Formula, Case, Functional, Remark, I_IR per cell (E ⊥ surface) [km/mol]
alpha-cristobalite SiO2 (101) surface carrying 4.9 × 10¹⁴ single silanols/cm², "band of the Si-O stretch of OH bonded to Si (mixed with the bend of OH bonded to Si; motion of the slab's own bonds; 5 modes per cell) at the reacting site before the step O-H* + SiH2I2 → O-SiH2I* + HI, slab model with a cell area of 1.6 nm²", rev-vdW-DF2, not checked against measurements, 320
uncovered amorphous InGaZnO4, "band of the rock of CH3 bonded to Al (the higher in wavenumber of 2 such; one mode per cell) at the reacting site after the step AlMe2* → AlMe* + Me* (earlier: AlMe3 monomer dissociates at its bond to Me), slab model with a cell area of 1.2 nm²", r²SCAN+rVV10, "not checked against measurements; one small patch, and a learned potential made the glass; the product may have lower forms", 0.8
(0001) face of beta-Si3N4 carrying 6.0 OH sites and 6.0 NH sites per nm², "band of the Si-O stretch of O bonded to Hf and Si (one mode per cell) at the reacting site after the step O-H* + Hf(NMe2)4 → O-Hf(NMe2)3* + HNMe2, slab model with a cell area of 1.5 nm²", r²SCAN+rVV10, not checked against measurements; the product may have lower forms, 160
adsorbate-free Mo(110), "band of the symmetric Mo-F stretch of F bonded to three Mo (2 modes per cell) at the reacting site after the step WF5* → WF4* + F* (earlier: WF6 dissociates at its bond to F), slab model with a cell area of 1.1 nm²", r²SCAN+rVV10, "not checked against measurements; other bonds also changed, which the equation doesn't show; the product may have lower forms", 4.1